First-principles data

1. gaseous Ti(OMe), name: methoxotitanium: r2SCAN-D4//ωB97X-D3(BJ) (remark: not checked against measurements; a ground state's spin is unsure) IE_v 6.20 eV, adiabatic ionization potential 6.04 eV, electron affinity at the fixed neutral geometry 0.52 eV, adiabatic electron affinity EA_ad 0.56 eV
2. Al<sub>3</sub>Sc (scandium trialuminide) (space group Pm-3m), Sc<sub>i</sub>: RPBE (remark: not checked against measurements; its lowest form is Sc on Al's site plus Al interstitial) E<sub>f</sub>,eff (300 °C, stoichiometric composition) 3.85 eV, complex binding energy for Sc on Al's site and Al interstitial (positive = bound) 0.50 eV
3. clean W(110), inhibitor layer of 1-hexyne (bound by BuCCH → C6H9* + ½ H2), 1.48 nm² surface unit cell: rev-vdW-DF2//r2SCAN+rVV10 (remark: r2SCAN+rVV10 missed its lab check on layers' densities and losses; the full layer's count is a toss-up) θ<sub>sat</sub>, until sites run out or further molecules gain over 2.0 eV less than the first 6.1 molecules per nm²
4. free-standing ZrO<sub>2</sub> slab (parent phase: polar orthorhombic Pca21, orientation: (101), cation layers: 4), polarization along c, 1 OH⁻ adsorbed on the positive surface and 1 H⁺ on the negative surface per 37 Å² cell: r2SCAN+rVV10 (remark: not checked against measurements) mid-film polar off-centering as a proportion of bulk, measured along the bulk off-centering direction 132 %, magnitude of the in-plane relative cation–anion displacement in the middle of the slab 0.254 Å, polar displacement of cations relative to anions at the film center, toward the positive surface 0.286 Å